Computed values

r²SCAN+SOC gives a neutral V$_{\mathrm{Ru}}$ center (next to 2 Pt and 10 Ru) in PtRu$_{5}$ [P-62m] (calculated in a cell of 36 atoms) an electronic DOS in a window of about ±0.4 eV centered on the Fermi energy of 0.920 states/eV per atom.
rev-vdW-DF2 predicts that HfMoSn2Se8 [C2/m] has an electronic DOS in a window of about ±0.4 eV centered on the Fermi energy of 0.499 states/eV per atom, a spin polarisation of the electronic states near the Fermi level of 7.54 % and a maximum spin magnetic moment on a single atom of 0.427 μ_B.
r2SCAN predicts that Ga$_{3}$CrTi$_{4}$ [I4/mmm] has an electronic DOS in a window of about ±0.4 eV centered on the Fermi energy of 0.727 states/eV per atom.
PBEsol gives Nb$_{3}$SiC [Cmcm] an electronic DOS in a window of about ±0.4 eV centered on the Fermi energy of 0.435 states/eV per atom.
SG4 gives Ni substituting for Sn in RhSn2 [I4/mcm] (1 in 16) an electronic DOS in a window of about ±0.4 eV centered on the Fermi energy of 0.491 states/eV per atom.
MGGAC predicts that a neutral V$_{\mathrm{Si}}$ center in Mg$_{4}$BaGe$_{2}$Si [P4/mmm] (calculated in a cell of 32 atoms) has an electronic DOS in a window of about ±0.4 eV centered on the Fermi energy of 0.180 states/eV per atom.
mBEEF predicts that Rh$_{4}$MgSr [F-43m] has an electronic DOS in a window of about ±0.4 eV centered on the Fermi energy of 0.964 states/eV per atom.
OFR2 gives Al$_{11}$FeLa [P-1] an electronic DOS in a window of about ±0.4 eV centered on the Fermi energy of 0.461 states/eV per atom.
SOGGA11 gives a neutral V$_{\mathrm{Sc}}$ center in Ni$_{3}$Sc$_{2}$Si [P6$_{3}$/mmc] (calculated in a cell of 36 atoms) an electronic DOS in a window of about ±0.4 eV centered on the Fermi energy of 0.620 states/eV per atom.
r2SCAN predicts that a Sn$_{\mathrm{As}}$ center in Pt$_{5}$YAs [P4/mmm] (site fraction 1/4) has an electronic DOS in a window of about ±0.4 eV centered on the Fermi energy of 0.214 states/eV per atom.
WC predicts that an Ag$_{\mathrm{Pd}}$ center (site 1 of 2) in TiAl3-type InPd$_{3}$ (site fraction 1/24) has an electronic DOS in a window of about ±0.4 eV centered on the Fermi energy of 0.512 states/eV per atom.
PBEsol gives ordered Ta$_{0.125}$Nb$_{0.875}$P [Cmm2] an electronic DOS in a window of about ±0.4 eV centered on the Fermi energy of 0.253 states/eV per atom.